Computed values

At the HSE06 hybrid DFT level, antimony substituting for germanium in SrMgGe in No. 62 (1/8 substitution) shows a calculated largest energy gap near the Fermi level of 0.457 eV and a calculated electronic gap between occupied and empty levels of 0.000 eV. At the DFT (PBEsol) level, arsenic substituting for tellurium (site 2 of 3) in a sheet of Bi2Te3 (1/18 substitution) shows a vacuum work function of 5.18 eV. According to MS1, phosphorus substituting for tin in Sn2TiO4 in No. 135 (1/8 substitution) (remark: doubtful: the cells may be in different spin or electronic states, so their differences needn't come from the stated change) has a total magnetization of the cell of 0.333 μ_B and a maximum spin magnetic moment on a single atom of 0.159 μ_B. According to HSE06 hybrid DFT, the (100) face of HgZn4Te5 in No. 119 (film 4.4 angstroms in thickness) has a calculated energy band gap of 2.54 eV.